Simulation summary

Formula, Case, Method, Remark, Activation barrier from the adsorbed state [eV], TS energy relative to separated reactants [eV]
methylated amorphous SiO2 with 2.8 Si-CH3/nm² and 1.4 OH/nm² (model of SiOCH), "reaction O-H* + Ni(dmap)2 → O-Ni(dmap)* + Hdmap (Ni(dmap)2 = bis(1-dimethylamino-2-propoxo)nickel), 1.45 nm² surface unit cell", ωB97M-V//r²SCAN+rVV10, r2SCAN+rVV10 missed its lab check on barriers; a lower path may exist; a spin crossing wasn't calculated; one patch of a glass that a learned potential made; the slab may have a lower form, 0.31, -1.06